| formula | space group | system | method | remark | result | observed |
|---|---|---|---|---|---|---|
| PtVO$_4$ | I4$_1$md | - | DFT-HSE06 | - | calculated direct band gap 2.37 eV | - |
| ilmenite ZnSnO$_3$ | - | - | DFT-r2SCAN | - | volume per atom 11.4 A^3/atom | - |
| YRhO$_3$ | Pnma | - | DFT-r2SCAN | - | crystallographic density D$_x$ 6.99 g/cm^3; decomposition energy ΔE$_d$ (compound minus competing phases) -45 meV/atom; atomisation energy per atom 6.06 eV/atom | - |
| ordered Mg$_{0.5}$Hg$_{0.5}$GeP$_2$ | I-4 | temperature: 300 | DFT-HSE06 | - | phonon thermal conductivity along c at 300 K from Boltzmann transport calculations with the HSE06 hybrid functional 6.54 W/mK | - |
| TiMoN2 | P63/mmc | temperature: 300, grain: 20 | DFT-r2SCAN | without scattering by electrons; metallic, and in good metals electrons carry most of the heat; the lattice part leaves out scattering by electrons, so may be too high | κ$_L$ along the highest-κ direction at 300 K (r2SCAN, BTE) 7.75 W/mK; directionally averaged lattice thermal conductivity κ$_l$ at 300 K for a monoisotopic composition (Peierls–Boltzmann equation, r2SCAN) 7.67 W/mK; lattice thermal conductivity κ$_a$ at 300 K from r2SCAN BTE calculations 7.75 W/mK; lattice thermal conductivity along the b axis at 300 K (BTE, r2SCAN) 7.75 W/mK; lattice thermal conductivity along the c axis at 300 K (BTE, r2SCAN) 5.86 W/mK | - |
| AlGeO$_3$ | C2/m | - | DFT-r2SCAN | - | volume per atom 10.6 A^3/atom | - |
| AlAsO$_3$ | Pnma | (111) face | DFT-r2SCAN | - | specific surface energy 0.30 J/m2 | - |
| Zr5Bi | R32 | - | DFT-r2SCAN | - | B$_0$ 98 GPa | - |
| Sc$_3$Ir$_3$Ge$_2$B | P-62m | - | the Boltzmann equation for a metal (on r2SCAN's electron-phonon coupling, with PBEsol's spin-orbit correction) | - | r2SCAN electron mean free path at 300 K, including any spin-orbit correction 4.4 nm; phonon-limited electrical resistivity at 300 K 30.39 μΩ-cm; r2SCAN square-wire resistivity ρ (w = 8 nm, T = 300 K, any SOC correction included) 12.3 μΩ-cm; τ$_{Drude}$ (300 K, r2SCAN, SOC-corrected where applicable) 7.0 fs; ρ$_{max}$/ρ$_{min}$ over directions (r2SCAN, SOC-corrected where applicable) 21.23; r2SCAN electron-phonon resistivity at 300 K in the lowest-resistivity direction, including any SOC correction 11.09 μΩ-cm | - |
| CaIn2 | P63/mmc | - | DFT-r2SCAN | - | r2SCAN square-wire resistivity ρ (w = 8 nm, T = 300 K, any SOC correction included) 85.0 μΩ-cm; τ$_{Drude}$ (300 K, r2SCAN, SOC-corrected where applicable) 38.9 fs; r2SCAN Ziman electron-phonon resistivity at 77 K, SOC-corrected where applicable 5.90 μΩ-cm; bare plasma frequency from the r2SCAN functional, after any correction for spin-orbit effects 2.02 eV; temperature coefficient of the phonon-limited resistivity at 300 K (r2SCAN, with any spin-orbit correction) 0.349 % per K; maximum-to-minimum directional resistivity ratio 2.21 | - |
| Ga$_4$GeS$_4$ | Pa-3 | - | DFT-r2SCAN | - | B$_0$ 44 GPa | - |
| Th5C4 | R-3m | - | DFT-r2SCAN | - | crystallographic density D$_x$ 10.37 g/cm^3; decomposition energy ΔE$_d$ (compound minus competing phases) 19 meV/atom; atomisation energy per atom 7.07 eV/atom; DOS at the Fermi level 0.43 per eV per atom | - |
| Ti$_5$N$_4$ | I4/m | double counting: following, bands: r2scan, kelvin: 600, wavelength: 633 | r2SCAN+DMFT at 600 K with no U on the anions, paramagnetic, from the conductivity under 0.5 eV | - | plasma energy from the DMFT conductivity integrated up to 0.5 eV 4.46 eV | - |
| Ca$_4$MnO$_5$ | I4/m | - | DFT-r2SCAN | - | shear modulus of elasticity 77 GPa; tensile modulus 192 GPa | - |
| GaSCl | Pca2$_1$ | - | r2SCAN+rVV10 | without LO-TO splitting | top zone-centre optical mode 423 cm⁻¹ | - |
| AgZn$_2$InTe$_4$ | I-42m | - | PBEsol, with HSE06's band energies | - | acoustic phonon contribution to electron resistivity (to the nearest 5%) 5 %; momentum relaxation time τ$_m$ of electrons 140 fs; μ$_n$ from full matrix elements, maximum over axes 2300 cm²/Vs; abs(S) at n$_e$ = 10¹⁸ cm⁻³ (same model) 200 μV/K; DOS effective mass m*$_d$ of electrons with HSE06 band energies 0.10 m_e; ab-plane electron mobility μ$_e$ for tetragonal, trigonal or hexagonal symmetry 2300 cm²/Vs | - |
| Bi3TaO7 | P-1 | - | r2SCAN+rVV10 | - | largest longitudinal-mode acousto-optic figure of merit 11.10 10⁻¹⁵ s³/kg; max. Brillouin FOM (n⁷p²/ρv) 309.7 10⁻⁹ m² s/kg; pressure derivative of the average refractive index (dn/dP) 9.10 10⁻³ per GPa; maximum stress-optic constant C 11.18 per TPa | - |
| Cu$_2$MoO$_5$ | C2/m | - | an independent-particle absorption spectrum (r2SCAN, shifted to HSE06's gap) | - | calculated offset of the absorption edge above E$_g$ 0.11 eV; birefringence value (Δn) at λ = 589 nm 0.079; n(589 nm) 2.24 | - |
| OsGa$_3$ | P4$_2$/mnm | - | r2SCAN+rVV10 | - | crystallographic density D$_x$ 9.38 g/cm^3; decomposition energy ΔE$_d$ (compound minus competing phases) -113 meV/atom; atomisation energy per atom 4.70 eV/atom | - |
| ZnBe$_2$Te$_3$ | Cc | - | a fit to the RPA's screening (on r2SCAN's bands) | - | screening parameter 1.20 Å⁻¹ | - |
| AcSiSe$_3$ | P2$_1$/c | - | r2SCAN+D4 | - | net spin moment 0.00 μB per atom | - |
| Sr2Pd5Sb3 | Ibam | (021) surface | DFT-r2SCAN | - | specific surface energy 0.80 J/m2 | - |
| Y3Te4 | Pbam | - | DFT-r2SCAN | - | volume per atom 34.2 A^3/atom | - |
| CuHg$_2$Se$_3$ | Imm2 | - | DFT-r2SCAN | - | crystallographic density D$_x$ 7.51 g/cm^3; decomposition energy ΔE$_d$ (compound minus competing phases) 36 meV/atom; atomisation energy per atom 2.27 eV/atom; DOS at the Fermi level 0.49 per eV per atom | - |
| FeNi$_8$ | I4/mmm | - | DFT-r2SCAN | - | B$_0$ 219 GPa | - |
| CuPS$_3$ | P4$_2$/mnm | - | DFT-r2SCAN | - | net spin moment 0.00 μB per atom | - |
| Hf$_9$Re$_4$As | P6$_3$/mmc | (21-30) face | DFT-r2SCAN | - | specific surface energy 2.16 J/m2 | - |
| B$_6$P | R-3m | - | DFT-HSE06 | - | calculated band gap E$_g$ 3.22 eV | band gap = 3.4 eV (rhombohedral, 298 K, indirect) |
| Ag2MgSnSe2S2 | C2 | - | r2SCAN+rVV10 | - | volume per atom 25.1 A^3/atom | - |
| K$_2$CuSb | Cmcm | - | HSEsol | - | calculated band gap E$_g$ 1.71 eV | - |
| DyMoO$_4$Br | P-1 | (01-1) face | DFT-r2SCAN | - | specific surface energy 0.45 J/m2 | - |
| ordered Mg$_{0.25}$Hg$_{0.25}$Zn$_{0.5}$S | I-4 | - | HSE06, on the structure from r2SCANh | - | ion-clamped dielectric constant from the HSE06 hybrid functional 5.23 | - |